Task: estimate the r2SCAN ΔSCF result for amorphous InGaZnO4 of low density (5.24 g/cm³) (defect-free, quenched sample 1) (remark: such values missed their lab check; a learned potential made the glass).
Answer: change in the mean binding-energy difference O 1s less In 3d (relative to crystalline In2O3) 0.13 eV, change in the mean binding-energy difference O 1s less Ga 2p (relative to crystalline β-Ga2O3) -0.25 eV and change in the mean binding-energy difference O 1s less Zn 2p (relative to crystalline ZnO) -0.40 eV

Task: estimate the LAK ΔSCF on r2SCAN geometries result for amorphous In-Ga-Zn-O (In:Ga:Zn = 2:2:1) (undefected host, quenched structure no. 7) (remark: such values missed their lab check; a learned potential made the glass).
Answer: change in the mean binding-energy difference O 1s less In 3d (relative to crystalline In2O3) 0.06 eV, change in the mean binding-energy difference O 1s less Ga 2p (relative to crystalline β-Ga2O3) -0.29 eV and change in the mean binding-energy difference O 1s less Zn 2p (relative to crystalline ZnO) -0.27 eV